With DFT (LDA), we obtain for InCl [Cmcm] (remark: doubtful: it includes the strain energy of another functional's geometry) an E_f of -0.88 eV atom⁻¹. When InCl (II) is measured, the formation enthalpy is -44.5 kcal/mol (298 K).

Calculations on Sn2S3Te [R-3m] with DFT-PBEsol yield a frequency of the highest optical mode at Γ in the computed cell of 290.9 1/cm.

With DFT-PBE, we obtain for v_Sb (q = 0) (site 4 of 5) in Ga3Al2Sb5 [Cm] (30-atom cell) an average outward breathing displacement of the defect's nearest neighbours of -0.328 Å and a greatest distance moved by any host atom of 0.793 Å.

Calculations on a nanosheet of Sn3ZnO4 [Amm2] (2 layers) with PBE+D3 (remark: doubtful) yield a conduction band minimum below the vacuum level of 3.29 eV.

Calculations on the (11-20) surface of In3P2As [P3m1] (6.4 Å film) with B3LYP yield an E_vac − E_VBM of 5.63 eV.

Calculations on orthorhombic PtSi [Pnma] with optB86b-vdW yield a calculated energy band gap of 0.00 eV. In the lab, PtSi (Pnma) shows a band gap of 0 eV (B31, a metal, no gap).

Calculations on the (010) surface of NiCuAl [Cm] (6.8 Å film) with DFT-PBE yield an electronic DOS in a window of about ±0.2 eV centered on the Fermi energy of 0.680 states/eV per atom.

With DFT-PBE, we obtain for Rb_Cs in CsLiSO4 [P63] (1 in 4) a lattice parameter a of 5.466 Å, a c of 9.026 Å, a mean distance between the dopant and its 9 nearest neighbours of 3.158 Å and a relative change in volume per atom of -1.681 %.

With DFT-PBEsol, we obtain for Li_i (q = 0) in In2GaSb3 [P3m1] (24-atom cell, from the pure elements) a formation energy of -0.32 eV.

Calculations on the (001) surface of SiGe [Pnma] (3.4 Å film, hydrogen-capped) with DFT-PBE yield a conduction band minimum below the vacuum level of 3.41 eV.

Calculations on the (11-20) surface of WTi3C4 [R-3m] (7.7 Å film) with DFT-PBEsol (remark: doubtful: it includes the strain energy of another functional's geometry) yield a surface energy γ of 3.71 J m⁻².

Calculations on the (100) surface of TiIrO4 [I-4m2] (3.9 Å film) with vdW-DF2 yield an electronic DOS in a window of about ±0.2 eV centered on the Fermi energy of 0.500 states/eV per atom.

With DFT (LDA), we obtain for the (110) surface of CsCl-type CoAl (12.1 Å film) a work function φ of 4.90 eV.

With DFT-PBE, we obtain for Ni4MnAl3 [Im-3m] (remark: not the ground state) an electronic DOS in a window of about ±0.4 eV centered on the Fermi energy of 0.585 states/eV per atom, a spin polarization P close to the Fermi level of -24.38 % and a largest single-site spin moment (m_max) of 3.140 μ_B.

With DFT (LDA), we obtain for a nanosheet of Mo3ReS8 [Cm] (1 layer) an electronic DOS in a window of about ±0.2 eV centered on the Fermi energy of 0.277 states/eV per atom.

With rev-vdW-DF2, we obtain for I_Se (site 3 of 3) in Ti2Se3Te [P3m1] (1 in 12) (remark: doubtful) an electronic DOS in a window of about ±0.4 eV centered on the Fermi energy of 0.610 states/eV per atom.